an O vacancy near the interface of amorphous Al2O3 on amorphous SiO2, 5.2 Å into the amorphous Al2O3 from interface 1 by HSE06 (remark: one site in one model; a metastable level; the glass itself may hold the carrier; this method missed its lab check) → defect level (-1/-2) above EV of a-Al2O3 4.76 eV
P vacancy near the interface between Al2O3 and In-terminated InP(001), 7.9 Å into the InP from interface 2, the lower cation-terminated (001) face of InP against Al2O3, at a site bonded to 4 In by HSE06 (remark: one site in one model; a metastable level; this method missed its lab check) → defect level (+2/+1) above EV of a-Al2O3 1.40 eV, E_CBM(a-Al2O3) − ε(+2/+1) 4.04 eV, thermodynamic charge transition level ε(+1/0) referenced to the InP valence band maximum 1.14 eV, (+1/0) charge transition level below the CBM of InP 0.18 eV, defect level (+1/0) above EV of a-Al2O3 2.38 eV, E_CBM(a-Al2O3) − ε(+1/0) 3.05 eV
C interstitial near the Al2O3/4H-SiC(0001) interface, Al2O3/4H-SiC(000-1) C-face interface 2, 0.5 Å into the amorphous Al2O3, neighbours 1 C, 3 Si at q = +2 and 2 Al, 1 C, 1 Si at q = -4 by HSE06 (remark: one site in one model; a metastable level; includes a wider rearrangement of the stack; its depth differs with its charge; this method missed its lab check) → defect level (+1/0) above EV of a-Al2O3 3.06 eV, E_CBM(a-Al2O3) − ε(+1/0) 2.38 eV
O-on-As defect near the interface of Al2O3 on an As-terminated In0.5Ga0.5As(001) substrate, 7.3 Å into the In0.5Ga0.5As from interface 1, the upper As-terminated (001) face of In0.5Ga0.5As against Al2O3, site bonded to 2 Ga + 2 In by HSE06 (remark: one site in one model; one charge is only metastable; this method missed its lab check) → defect level (+1/-1) above EV of a-Al2O3 4.67 eV, E_CBM(a-Al2O3) − ε(+1/-1) 0.77 eV
O-site N near the a-Al2O3/a-In3GaZn2O8 interface, site with 2 Ga and 1 Zn neighbors in amorphous In3GaZn2O8, 2.4 Å away from interface 1 by HSE06 (remark: one site in one model; a metastable level; the glass itself may hold the carrier; includes a wider rearrangement of the stack; not converged with the cell's size; this method missed its lab check) → defect level (+3/+2) above EV of a-Al2O3 1.59 eV, E_CBM(a-Al2O3) − ε(+3/+2) 3.85 eV, defect level (+2/+1) above EV of a-In3GaZn2O8 2.10 eV, E_CBM(a-In3GaZn2O8) − ε(+2/+1) 0.17 eV, defect level (+2/+1) above EV of a-Al2O3 1.94 eV, E_CBM(a-Al2O3) − ε(+2/+1) 3.50 eV